Computed values

Task: estimate the Boltzmann equation in r²SCAN result for orthorhombic OSc$_2$Se$_2$ [Pnma] (temperature: 300).
Answer: direction-averaged lattice contribution to the thermal conductivity at 300 K from Boltzmann transport theory at the r2SCAN level 4.49 W/(m·K), lowest directional κ$_L$ at 300 K (r2SCAN) 2.83 W/(m·K), κ$_L$,max/κ$_L$,min (r2SCAN, 300 K) 2.62, mode-averaged phonon linewidth normalized by frequency at 300 K with the r2SCAN meta-GGA 1.9 % and Wigner coherence term as a fraction of the total lattice thermal conductivity at 300 K (r2SCAN, Boltzmann transport) 5.58 %

Task: estimate the Boltzmann equation in r²SCAN+rVV10 result for tetragonal Ga$_4$Sb$_2$SnTe [I$\bar{4}$] (temperature: 300, grain: 20).
Answer: direction-averaged lattice contribution to the thermal conductivity at 300 K from Boltzmann transport theory at the r2SCAN level 13.12 W/(m·K), smallest principal value of the lattice thermal conductivity tensor at 300 K from the Boltzmann transport equation with r²SCAN 12.71 W/(m·K), r2SCAN Boltzmann-transport lattice thermal conductivity anisotropy (highest/lowest direction) at 300 K 1.05, mean ratio of phonon line width to phonon frequency at 300 K (DFT-BTE, r2SCAN) 0.80 %, Wigner coherence term as a fraction of the total lattice thermal conductivity at 300 K (r2SCAN, Boltzmann transport) 1.00 % and direction-averaged lattice thermal conductivity κ$_L$ for 20 nm grains at 300 K from dispersion-corrected r2SCAN 2.74 W/(m·K)